Compound; Symmetry; Case; Theory; Remark; Result
A15 Cr3Ir; -; -; TPSS; -; density of states N(E) averaged over approximately E_F ± 0.4 eV 1.380 states/eV per atom
Ti5Se4; I4/m; Br_Se, 1 in 12; GGA-PBEsol; -; density of states N(E) averaged over approximately E_F ± 0.4 eV 0.709 states/eV per atom
PtZn3; I4/mmm; -; DFT-LDA; -; density of states N(E) averaged over approximately E_F ± 0.4 eV 0.225 states/eV per atom
Fe5GaAl2; I4/mmm; neutral Fe vacancy (next to 8 Fe), 32-atom cell; BEEF-vdW; -; "density of states N(E) averaged over approximately E_F ± 0.4 eV 0.888 states/eV per atom; spin polarization near the Fermi level -35.01 %; total magnetic moment per cell 26.19 μ_B; maximum spin magnetic moment on a single atom 2.380 μ_B"
La2Sc2In2O; I4/mmm; -; r2SCAN+SOC; doubtful: the average over energy may be far from the value at the Fermi level itself, and can even change the other way; density of states N(E) averaged over approximately E_F ± 0.4 eV 0.562 states/eV per atom
Nb4AlC3 MAX phase; -; Co_Al, 16.7% Co; HSE06 hybrid DFT; -; "density of states N(E) averaged over approximately E_F ± 0.4 eV 0.235 states/eV per atom; spin polarization near the Fermi level -12.30 %; total magnetic moment per cell 2.741 μ_B; maximum spin magnetic moment on a single atom 2.520 μ_B"
D019 Ti3In; -; Y_In, 1 in 6; vdW-DF2; -; density of states N(E) averaged over approximately E_F ± 0.4 eV 1.327 states/eV per atom
ZrNi5Al4; P4/mmm; neutral Ni vacancy (site 3 of 3), 40-atom cell; DFT-LDA; -; density of states N(E) averaged over approximately E_F ± 0.4 eV 0.567 states/eV per atom